Computed values

## Mo12Al3Ir in No. 202, lattice parameters set to Mo12Co3Ir values
r²SCAN results
density of states within about 0.4 eV of the Fermi level: 0.657 states/eV per atom

## Mg3WPt12 in P4/mmm
PBEsol results
density of states within about 0.4 eV of the Fermi level: 0.661 states/eV per atom

## BaSrZrTaO6 in No. 119
PBEsol results
density of states within about 0.4 eV of the Fermi level: 0.189 states/eV per atom

## Sc2Zn3Si in Fmmm
optB88-vdW results
density of states within about 0.4 eV of the Fermi level: 0.563 states/eV per atom